Compound & Space group & Theory & Remark & Enthalpy of formation [eV per atom] \\
\hline
barium lanthanum selenide BaLa$_{2}$Se$_{3}$ & P$\bar{3}$m1 & revTPSS & doubtful: it includes the strain energy of another functional's geometry & -2.09 \\